LiPr4Ge4 (Pnma) by r²SCAN → volume 25.8 Å³ per atom
Mn3Co2RuAs3 (Amm2) by r²SCAN → ρλ figure of merit along the worst transport axis 27.5 ×10⁻¹⁶ Ω m², current spin polarization 10 %